{"compound": "Ag3NiLa4", "space_group": "P4/mmm", "method": "r2SCAN meta-GGA", "interband ε2 (3 eV)": 9.8, "interband ε2 (5 eV)": 5.9}